Simulation summary

Formula & Space group & Method & Remark & Result & observed \\
\hline
intermetallic BaPt$_{4}$Cd & F$\bar{4}$3m, no. 216 & PET-MAD-S 1.6 (machine-learned potential) & without LO-TO splitting & highest optical phonon frequency at Γ 195 cm⁻¹ & - \\
In2PbCl6 & R3 & r2SCAN+rVV10 & - & hole effective mass (harmonic mean over directions) 2.273 m₀ & - \\
In4As3Bi & P-43m & MACE-MPA-0 (machine-learned potential) & - & mean atomic volume 32.3 Å3/atom & - \\
barium aluminum molybdenum oxide Ba$_{3}$Al$_{2}$MoO$_{9}$ & P$\bar{3}$m1, no. 164 & r2SCAN+D3(BJ)-ATM & - & static relative permittivity 47.7 & - \\
rhodium copper germanide Rh$_{2}$CuGe & Fm$\bar{3}$m, no. 225 & hybrid DFT (HSE06) & without LO-TO splitting & highest optical phonon frequency at Γ 236 cm⁻¹ & - \\
scandium zirconium tin carbide ScZrSnC & P$\bar{6}$m2, no. 187 & DFT (r2SCAN) & - & phonon-limited in-plane resistivity ρ$_{ab}$ at 300 K 16.11 micro-ohm cm; phonon-limited electrical resistivity ρ$_{c}$ at 300 K 89.54 micro-ohm cm; electron-phonon coupling constant λ 0.295; electron MFP at 300 K 9.224 nm & - \\
tantalum zirconium nitride Ta$_{2}$ZrN$_{3}$ & Ima2, no. 46 & OFR2 & - & calculated E$_{g}$ 0.00 eV & - \\
B1 CdS & - & hybrid DFT (HSE06) & - & calculated minimum direct band gap 2.782 eV & CdS (greenockite, P63mc): band gap = 2.4 eV \\